Within HSE06, a neutral F interstitial in orthorhombic In<sub>4</sub>As<sub>3</sub>Sb (space group Pmm2) (32 atoms per supercell, pure elements as reference) (remark: doubtful: it includes the strain energy of another functional's geometry) is found to have a formation enthalpy of -2.1 eV.
A neutral vacant In site (next to 3 As and 1 Sb) in monoclinic In<sub>4</sub>Al<sub>3</sub>As<sub>4</sub>Sb<sub>3</sub> (space group Cm) (42 atoms per supercell, pure elements as reference) was studied in PBEsol (remark: doubtful: it relaxed to a cell whose proportions differ from the given one's by over 8%), where its formation enthalpy equals 1.4 eV.
The (101) surface of tetragonal Ba<sub>3</sub>Lu<sub>2</sub>O<sub>6</sub> (space group I4/mmm) (slab thickness = 4.2 Å) was studied in HSE06, where its surface energy γ equals 0.6 J/m^2.
Within TM, Cl substituting for Se (next to 3 Cd and 1 Zn) in Cd3ZnSe2Te2 (space group Pm) (1 in 8) (remark: doubtful: it includes the strain energy of another functional's geometry) is found to have a substitution energy E<sub>sub</sub> of 0.7 eV.
The (100) surface of Rh2O3 (space group Pbcn) (14.5 Å film) was studied in CHGNet 0.3.0 (machine-learned potential), where its surface energy γ equals 0.6 J/m^2.
The (11-20) surface of trigonal IrAg<sub>2</sub>CuAl<sub>4</sub> (space group P3m1) (slab thickness = 4.2 Å) was studied in r2SCAN, where its surface energy γ equals 1.3 J/m^2.
Within GAM, monoclinic Au<sub>3</sub>In<sub>3</sub>S<sub>3</sub>Te<sub>2</sub>Se (space group Cm) (remark: doubtful: this method may have relaxed the cell to another structure than the given one) is found to have a mean atomic volume of 32 A^3/atom.
Sc substituting for Pt in isoferroplatinum (FePt<sub>3</sub>) (4.17% Sc-doped) was studied in HSE06 (remark: not the ground state), where its density of states N(E) averaged over approximately E<sub>F</sub> ± 0.4 eV equals 0.389 states/eV per atom, its spin polarisation of the electronic states near the Fermi level equals -22.06 %, its total magnetization of the cell equals 38.67 μ_B and its max. atomic spin moment m<sub>s</sub> equals 3.843 μ_B.
Within PBEsol, the (10-10) surface of W2Co3Ni3 (space group R32) (3.9 Å film) is found to have a density of states N(E) averaged over approximately E<sub>F</sub> ± 0.2 eV of 1.251 states/eV per atom, a spin polarisation of the electronic states near the Fermi level of -27.64 % and a max. atomic spin moment m<sub>s</sub> of 1.247 μ_B.
trigonal Zr<sub>3</sub>S<sub>3</sub>Se<sub>2</sub>Te (space group P3m1) was studied in optB88-vdW (remark: doubtful: it includes the strain energy of another functional's geometry), where its E<sub>form</sub> equals -1.6 eV atom⁻¹.
Cs2Rb2Ag2PAs (space group Pm) was studied in LDA, where its calculated band gap equals 0.9 eV.
Within r2SCAN+D3(BJ), an isolated sheet of monoclinic WMo<sub>2</sub>S<sub>5</sub>Te (space group Cm) (layer count 1) (remark: doubtful) is found to have a conduction band minimum below the vacuum level of 3.7 eV.
Within PBEsol, Pb substituting for Al in monoclinic WAlO<sub>4</sub> (space group C2/m) (1/6 substitution) (remark: doubtful: two programs disagree under PBEsol) is found to have a max. atomic spin moment m<sub>s</sub> of 0.402 μ_B.
The (100) surface of triclinic Ag<sub>7</sub>Al<sub>3</sub> (space group P-1) (slab thickness = 7.8 Å) was studied in PBEsol, where its surface energy γ equals 1.2 J/m^2.
orthorhombic MnCo<sub>2</sub>Pt<sub>5</sub> (space group Fmm2) was studied in r2SCAN, where its theoretical density equals 16.61 g/cm3, its ⟨d<sub>NN</sub>⟩ equals 2.692 Å, its a-axis lattice constant equals 5.458 Å, its lattice parameter b equals 8.920 Å, its cell length c equals 9.433 Å and its average distance between Pt and its 12 nearest neighbours equals 2.730 Å.
triclinic Be<sub>2</sub>GeSiAs<sub>2</sub>P<sub>2</sub> (space group P1) was studied in HSE06, where its mean atomic volume equals 18 A^3/atom.
A neutral La vacancy in La2PdAgGe2 (space group P-6m2) (24-atom cell, from the pure elements) was studied in HSE06 (remark: doubtful: it includes the strain energy of another functional's geometry), where its formation enthalpy equals 5.2 eV.
Rh substituting for Si in CsCl-type RuSi (space group Pm-3m) (1/16 substitution) was studied in r2SCAN+D3(BJ)-ATM, where its substitution energy E<sub>sub</sub> equals 2.2 eV.
Within DD-RSH-CAM, a neutral Kr interstitial in monoclinic K<sub>2</sub>BaThS<sub>4</sub> (space group P2/m) (32-site supercell) is found to have a calculated largest eigenvalue gap in the neighborhood of the Fermi level of 4.092 eV and a calculated HOMO-LUMO gap of 4.092 eV.
NbRuAu (space group Cmcm) was studied in r2SCAN, where its density of states N(E) averaged over approximately E<sub>F</sub> ± 0.2 eV equals 0.442 states/eV per atom.
Y2NiZnO6 (space group R-3) was studied in CHGNet 0.3.0 (machine-learned potential), where its bulk modulus B equals 159 GPa.
The (100) surface of tetragonal PtNi<sub>2</sub>Cu<sub>5</sub> (space group I4/mmm) (slab thickness = 7.2 Å) was studied in LDA, where its vacuum work function equals 5.1 eV.
Within MEAM (force field), orthorhombic Co<sub>2</sub>Al (space group Cmmm) (remark: doubtful: it relaxed to a cell whose proportions differ from the given one's by over 8%; without LO-TO splitting) is found to have a highest optical phonon frequency at Γ of 390 1/cm.
Within PBEsol, tetragonal Ca<sub>2</sub>PdIn<sub>8</sub> (space group P4/mmm) is found to have a bulk modulus B of 52 GPa.
The (010) surface of Ta2Rh3 (space group Fdd2) (6.6 Å film) was studied in LDA (remark: doubtful: it includes the strain energy of another functional's geometry), where its surface energy γ equals 3.4 J/m^2.
Within HSE06, the (100) surface of tetragonal Rb<sub>2</sub>CuAuCl<sub>2</sub>Br<sub>4</sub> (space group I4/mmm) (slab thickness = 3.7 Å) is found to have a calculated lowest direct bandgap of 1.479 eV.
A (101) slab of GdCo<sub>2</sub>B<sub>2</sub> (roughly 10 Å in thickness, outermost Co sites occupied by Ir) was studied in HSEsol, where its density of states N(E) averaged over approximately E<sub>F</sub> ± 0.2 eV equals 0.235 states/eV per atom, its spin polarisation of the electronic states near the Fermi level equals 33.44 % and its max. atomic spin moment m<sub>s</sub> equals 7.094 μ_B.
Within PBEsol, a neutral Ti vacancy (next to 6 C) in TiMoCN (space group P-3m1) (32-atom cell, from the pure elements) is found to have a formation enthalpy of 5.2 eV.
tetragonal Sc<sub>4</sub>Mn<sub>4</sub>PbSi<sub>3</sub> (space group I4mm) was studied in r2SCAN+rVV10, where its total magnetic moment per atom equals 1.2 μB/atom.
A neutral B interstitial in monoclinic Ag<sub>7</sub>Cu<sub>2</sub> (space group C2/m) (in the copper-rich limit, using a cell of 36 atoms) was studied in LDA (remark: doubtful: it includes the strain energy of another functional's geometry), where its formation enthalpy equals 1.0 eV.
Within MACE-MPA-0 (machine-learned potential), tetragonal Cu<sub>4</sub>Rh<sub>2</sub>Ti<sub>5</sub>Al (space group I4mm) is found to have a Debye characteristic temperature from elastic data of 318.7 K.
Within r2SCAN, a neutral vacant Sr site in monoclinic Sr<sub>2</sub>ZrSnO<sub>6</sub> (space group C2/m) (30-site supercell) is found to have a mean radial displacement of the defect's first coordination shell (positive outward) of 0.257 Å and a largest displacement of a host atom of 0.283 Å.